1. Ni₃FeAl₄ (P4/mmm): HSE06 hybrid DFT min. optical phonon freq. at Γ (imag. as negative) 122.1 cm⁻¹
2. Al₃Ni₂ (Immm): DFT-LDA density of electronic states g(E) within roughly 0.2 eV on either side of the Fermi level 0.425 states/eV per atom
3. RePt₃ (I4/mmm): HSE06 hybrid DFT (remark: without LO-TO splitting) highest phonon wavenumber at q = 0 (without LO–TO splitting) 196 cm⁻¹
4. SnZr3STe7 (P3m1), -1.2% biaxial strain in the (0001) plane: r2SCAN+rVV10 (remark: without LO-TO splitting) highest phonon wavenumber at q = 0 (without LO–TO splitting) 276 cm⁻¹
5. Zr₂TiMoN₄ (I4/mmm): HSE06 hybrid DFT calculated band gap Eg 0.00 eV
6. BaPd₂Ag₄ (I4/mmm): r2SCAN+SOC heat of formation -0.20 eV per atom
7. ruthenium monoaluminide (P2₁3), cell parameters taken from PtAl: DFT (PBEsol) total EPC strength λ 0.452, 300 K electron mean free path 2.731 nm
8. BeZnS₂ (P4̄m2): DFT (PBEsol) stiffness matrix element C13 67.87 GPa, stiffness matrix element C33 133.7 GPa, stiffness matrix element C44 61.04 GPa, polycrystalline Poisson's ratio ν (Hill average) 0.275, longitudinal acoustic velocity (polycrystalline average) 6.573 km s⁻¹, transverse sound velocity vt of the polycrystalline aggregate 3.663 km s⁻¹